First-principles data

- Cl-terminated α-cristobalite SiO$_{2}$(101) (4.9 Cl nm⁻²), etch step (*O)3SiCl + HF(g) → (*O)3SiF + HCl(g) (HF replacing Cl), supercell cross-section 1.63 nm²: RPBE//r2SCAN+rVV10 (remark: r2SCAN+rVV10 missed its lab check on barriers) activation energy E$_{a}$ with respect to the adsorbed reactant state 1.35 eV, transition-state energy relative to the separated reactants 1.41 eV, reverse barrier height measured from the adsorbed product state 1.86 eV, max(E$_{later}$ − E$_{earlier}$) over all pairs of states on the reaction pathway, desorption included 1.41 eV
- otherwise clean Si$_{0.5}$Ge$_{0.5}$(001)-2×1 with its in-plane lattice constant fixed to that of Si (strain −2.0%), reaction Si2H5* → SiH(SiH3)* + H* (decomposition of an adsorbed fragment; the group's H moves to a surface Si atom that is three or more bonds from its site, and its Si atom bonds to a surface Si atom that is bonded to its site) at the two atoms of one dimer (Si-Si2H5 and Si-H), periodic surface cell, 2.36 nm²: RPBE//r2SCAN+rVV10 (remark: r2SCAN+rVV10 missed its lab check on barriers; a lower path may exist; a spin crossing wasn't calculated; a structure isn't fully relaxed; one random arrangement of the alloy) forward activation energy 1.14 eV, reverse activation barrier E$_{a}$(rev) 0.47 eV, overall reaction barrier, maximum energy rise from any state to a subsequent state 1.21 eV
- amorphous HfO$_{2}$ with 6.7 OH per 100 Å² of surface, reaction O-H* + HfCp2Me2 → O-Hf(C5H5)2Me* + CH4 (HfCp2Me2 = bis(cyclopentadienyl)dimethylhafnium), simulation cell cross-section 1.19 nm²: HSE06-D3(BJ)//r2SCAN+rVV10 (remark: r2SCAN+rVV10 missed its lab check on barriers; one patch of a glass that a learned potential made) reaction barrier from the adsorbed state 1.03 eV, transition-state energy relative to the separated reactants -0.48 eV
- a-Si$_{3}$N$_{4}$ with an areal density of 4.3 per nm² for NH$_{2}$ and 4.3 per nm² for NH, reaction SiH2I2 → SiH2I* + I*, simulation cell cross-section 1.16 nm²: HSE06-D3(BJ)//r2SCAN+rVV10 (remark: r2SCAN+rVV10 missed its lab check on barriers; its edge-sharing tetrahedra may be unusually reactive; one patch of a glass that a learned potential made; the adsorbed molecule has a nearly broken bond; the slab has a lower form) reaction barrier from the adsorbed state 1.00 eV
- Si(100) (2×1) reconstructed surface with every dimer atom capped by one H, reaction Hf(NEtMe)4 → Hf(NEtMe)3* + NEtMe* (opening one of the surface's Si-Si bonds; Hf(NEtMe)4 = tetrakis(ethylmethylamido)hafnium), simulation cell cross-section 1.18 nm²: optB88-vdW//r2SCAN+rVV10 (remark: r2SCAN+rVV10 missed its lab check on barriers; crowded by its periodic images) reaction barrier from the adsorbed state 1.25 eV, transition-state energy relative to the separated reactants 0.18 eV
- uncovered amorphous Al$_{2}$O$_{3}$ surface, ligand transfer O* + SO2Cl2 → O-SO2Cl* + Cl*, which hands Cl to a top Al atom (originally bonded to 3 O), 1.11 nm^2 surface supercell: HSE06-D3(BJ)//r2SCAN+rVV10 (remark: not checked against measurements; a higher saddle may lie on the way; one patch of a glass that a learned potential made) energy barrier from the adsorbed state 0.84 eV, transition-state energy relative to the separated reactants -0.21 eV, barrier height for the reverse reaction 2.72 eV, overall activation energy, taken as the largest climb from any state to a later one 0.84 eV
- OSG (SiCOH) with two methyl groups per three Si atoms (modeled as Si$_{27}$C$_{18}$O$_{45}$H$_{54}$), reaction Si-O + H2O → Si-OH + H-O of one molecule with one Si-O bond, at the bond site of the lowest-energy saddle point identified: r2SCAN on r2SCAN+rVV10 geometries (remark: barely checked against measurements; the glass is a bond-switching model; probably about 0.2 eV too low, to judge by coupled cluster on molecules) ΔE‡ relative to the molecule's lowest minimum beside the bond 1.34 eV
- unpassivated Ir(111) surface, reaction AlMe2(OiPr) → AlMe(OiPr)* + Me* (dissociative adsorption), periodic surface cell, 1.02 nm²: rev-vdW-DF2//r2SCAN+rVV10 (remark: r2SCAN+rVV10 missed its lab check on barriers) energy barrier measured from the adsorbed state 0.05 eV, transition-state energy relative to the separated reactants -2.33 eV, reverse activation barrier E$_{a}$(rev) -0.01 eV
- TiN (100), bare, reaction Mo(PhEt)2 → Mo(PhEt)* + PhEt* (Mo(PhEt)2 = bis(ethylbenzene)molybdenum) at a full inhibitor layer of pyridine (bound by pyridine → C5H4N* + ½ H2; 4.5 per nm²), simulation cell cross-section 1.78 nm²: rev-vdW-DF2//r2SCAN+rVV10 (remark: not checked against measurements; from a constrained structure, not a true saddle; its electronic state is in doubt) reaction barrier from the adsorbed state 8.68 eV
- Si(001) 2×1 surface, H-terminated away from the reaction site, with one C atom immediately beneath the site, reaction SiHCl3(g) → SiHCl2* + Cl* (dissociative adsorption) at the two atoms of one dimer (bare Si and bare Si), periodic surface cell, 2.36 nm²: HSE06-D3(BJ)//r2SCAN+rVV10 with a ωB97M-V cluster correction (remark: r2SCAN+rVV10 missed its lab check on barriers) energy barrier measured from the adsorbed state 0.18 eV, transition-state energy relative to the separated reactants -0.38 eV, reverse activation barrier E$_{a}$(rev) 2.37 eV, overall reaction barrier, maximum energy rise from any state to a subsequent state 0.18 eV
- clean (110) facet of Mo, reaction CH3S* → CH3* + S* at a full inhibitor layer of methanethiol (bound by MeSH → CH3S* + ½ H2; 7.8 per nm²), simulation cell cross-section 1.54 nm²: r2SCAN+rVV10 (remark: this method missed its lab check on layers' densities and losses) barrier height 0.72 eV